First-principles data

We ran r²SCAN+rVV10 on a lone In adatom on stepped Pd(111) at the B step (triangular microfacet) (remark: this method missed its lab check on barriers; the slab's magnetism may be an artefact) and found that its hopping barrier on the upper terrace is 0.105 eV, its hopping barrier along the step's foot is 0.372 eV, its barrier for descending the step by a hop, from its upper edge is 0.429 eV, its Ehrlich-Schwoebel barrier by a hop (descent saddle less terrace saddle) is 0.392 eV, its barrier for descending the step by exchange, from its upper edge is 0.319 eV and its Ehrlich-Schwoebel barrier by exchange (descent saddle less terrace saddle) is 0.282 eV. We ran GGA-PBEsol on a single In adatom at an A step (with a square microfacet) of Ag(111) (remark: the same calculation in r2SCAN+rVV10 missed its lab check on barriers) and found that its hopping barrier on the upper terrace is 0.049 eV, its hopping barrier along the step's foot is 0.230 eV, its barrier for descending the step by a hop, from its upper edge is 0.290 eV, its Ehrlich-Schwoebel barrier by a hop (descent saddle less terrace saddle) is 0.256 eV, its barrier for descending the step by exchange, from its upper edge is 0.232 eV and its Ehrlich-Schwoebel barrier by exchange (descent saddle less terrace saddle) is 0.199 eV. We ran RPBE on a single Ag adatom at a type-A step edge (square microfacet) of Hf(0001) (remark: the same calculation in r2SCAN+rVV10 missed its lab check on barriers; the slab's magnetism may be an artefact) and found that its hopping barrier on the upper terrace is 0.128 eV, its barrier for descending the step by a hop, from its upper edge is 0.425 eV, its Ehrlich-Schwoebel barrier by a hop (descent saddle less terrace saddle) is 0.433 eV, its barrier for descending the step by exchange, from its upper edge is 1.180 eV and its Ehrlich-Schwoebel barrier by exchange (descent saddle less terrace saddle) is 1.187 eV.